orthorhombic CuSc2Te2F4 (space group Pmm2, orthorhombic) / r²SCAN+rVV10 / total magnetic moment per atom: 0.00 μB/atom
Ge2SiS6 (space group Pna21) / r²SCAN+rVV10 / total magnetic moment per atom: 0.00 μB/atom
orthorhombic NaAlGe (space group Pnma, orthorhombic) / HSEsol / total magnetic moment per atom: 0.00 μB/atom
trigonal NiAlGe2 (space group P3m1, trigonal) / r²SCAN / total magnetic moment per atom: 0.00 μB/atom
cubic CoPdZn2 (space group Fm-3m, cubic) / GGA-PBEsol (remark: the magnetic order is undecided) / total magnetic moment per atom: 0.03 μB/atom
rhombohedral BaZnTi2N4 (space group R3, rhombohedral) / r²SCAN / total magnetic moment per atom: 0.00 μB/atom
orthorhombic CuO (space group Cccm, orthorhombic) / HSE / total magnetic moment per atom: 0.00 μB/atom
trigonal Sb2B9N9 (space group P321, trigonal) / r²SCAN+rVV10 / total magnetic moment per atom: 0.00 μB/atom
L10 MnPt / r²SCAN / total magnetic moment per atom: 0.00 μB/atom
monoclinic MgPdInSb3 (space group Cm, monoclinic) / r²SCAN+rVV10 / total magnetic moment per atom: 0.00 μB/atom
orthorhombic Ti2NiB3 (space group Cmcm, orthorhombic) / r²SCAN / total magnetic moment per atom: 0.00 μB/atom
orthorhombic MgSnN2 / HSEsol / total magnetic moment per atom: 0.00 μB/atom